Calculated properties

The (100) surface of MgHg3Te4 in P-43m (ending in half a plane of Hg over 2 Te) was studied in r2SCAN+rVV10, where its shift of the outer Hg atoms toward the vacuum, relative to the slab midplane equals -1.44 Å.